According to r2SCAN-L, Au3 Ga2 (P-3m1) has a density of states within about 0.2 eV of the Fermi level of 0.309 states/eV per atom. According to DFT-r2SCAN, C2 Se2 Sn1 Ti3 (P3m1) (at 4 GPa) has a change in volume of -4.502 %.